| crystal | case | method | remark | log10 of the backward rate constant in site⁻¹ s⁻¹ at 300 °C and unit coverages |
|---|---|---|---|---|
| dissociation of adsorbed MoF into adsorbed Mo and F on Mo(110) with 8.9 preadsorbed C atoms per nm² | supercell area of 1.12 nm² | harmonic transition-state theory on optB88-vdW//rev-vdW-DF2 | the same calculation in rev-vdW-DF2 missed its lab check on clean surfaces' barriers; the surface itself rearranges; the layer rearranges into a lower form than its reference; the layer has a lower arrangement that the search missed; the barrier may be too high, as the path starts above the reactants' lowest state; the layer rearranges into a higher form than its reference, and a lower one may exist; may include a further rebuilding of the surface; the barrier may be too low, as DFT didn't follow the whole path | 0.7 |
| the reaction Ru(cymene)(chd)* + O* → Ru(cyclo[C(C(CH3)2)CHCHC(CH3)CHCH])(chd)* + OH* on Ru(0001) | chd: 1,3-cyclohexadiene, cymene: p-cymene | harmonic transition-state theory on RPBE//rev-vdW-DF2 | a bond is so stretched that an adsorbate may be little more than its pieces | -6.3 |